Simulation summary

formula  space group  system  method  remark  result
Ba₄I₅Mn₂S₄  C2  -  r2SCAN+rVV10  -  E_f -1.84 eV per atom
MnNi₂Sc₃  P4/mmm  -  r2SCAN+SOC  -  magneto-crystalline anisotropy energy density K_MCA 0.0090 MJ/m³; anisotropy energy E_ani 0.0056 meV per magnetic atom
FeV₅W₄  P4/mmm  -  r2SCAN+SOC  -  magneto-crystalline anisotropy energy density K_MCA -1.30 MJ/m³; anisotropy energy E_ani -0.38 meV per magnetic atom
Li3Mn2ZrSe6  C2/m  -  r2SCAN+SOC  -  magneto-crystalline anisotropy energy density K_MCA 0.10 MJ/m³; anisotropy energy E_ani 0.078 meV per magnetic atom; magnetocrystalline anisotropy field μ₀H_A 0.60 T; magnetic hardness parameter 0.83; theoretical (BH)_max 38 kJ/m³
CuPd₆V₂  Fmmm  -  r2SCAN+SOC  -  m_orb(V) for M ∥ c 0.030 μ_B
Si₀.₄N₀.₄O₀.₂ glass  -  V(O) defect  HSE  this method missed its lab check in oxides; a learned potential made the glass; only 5 of 12 sites gave a value  site-to-site standard deviation of the vertical transition level (0 → +1) relative to the valence band maximum 0.22 eV
CuHf₄Ir  P4/mmm  -  r²SCAN  -  electric field gradient Vzz at Ir -9.80 ×10²¹ V/m²; ηQ(Ir) 0.00; Ir NQCC (absolute value) 193 MHz; frequency of the uppermost Ir NQR line 96.7 MHz
CoO₁₄S₂Te₂Y₂  P1̄  at 300 K  r2SCAN+U  -  median speed of heat-carrying phonons along the lowest-κ direction 1.2 km/s; median τ of heat-carrying phonons along the direction of lowest κ 4.7 ps
Al₅P₃S₃  Pmm2  -  r2SCAN+SOC  -  Seebeck tensor component Saa at 900 K without doping -261 μV/K; Sb (undoped, 900 K) -1214 μV/K; Seebeck coefficient Sc of the undoped material at 900 K -1228 μV/K
ordered Zr₀.₇₅Ti₀.₂₅O₂  I4̄2m  Tiᵢ defect, in the growth that favours it most  r2SCAN with HSE06 band edges  further charges may be stable  defect formation energy E^f for a mid-gap Fermi level -0.84 eV
Ca5Au2Sb  I4/mcm  -  r²SCAN  -  electric field gradient Vzz at Au -10.3 ×10²¹ V/m²; ηQ(Au) 0.01; Au NQCC (absolute value) 136 MHz; frequency of the uppermost Au NQR line 68.0 MHz
Ba₂F₄O₃W  Cc  N(O) defect, site 4a at 0.37 0.06 0.79  r2SCAN with HSE06 band edges  -  (+/3+) transition level above the valence band 1.83 eV; (+/3+) transition level below the conduction band 3.47 eV
Bi₄PtRh₃Sr₂  P4̄m2  -  r2SCAN+rVV10  -  electric field gradient Vzz at Pt 7.13 ×10²¹ V/m²; ηQ(Pt) 0.00
Cs₂O₃Os  P6₃/mmc  189Os Mössbauer spectrum  r2SCAN+rVV10  -  Os quadrupole interaction eQV_zz 5.54 mm/s; electric field gradient Vzz at Os 7.78 ×10²¹ V/m²; ηQ(Os) 0.00
AuSc₅  C2/m  -  r²SCAN  -  electric field gradient Vzz at Au -13.8 ×10²¹ V/m²; ηQ(Au) 0.69; Au NQCC (absolute value) 183 MHz; frequency of the uppermost Au NQR line 98.4 MHz
Ag3SbS4  Pmn21  -  HSE06+SOC  -  undoped electrical conductivity over relaxation time at 600 K 3.6e-05 ×10¹⁸ per Ω m s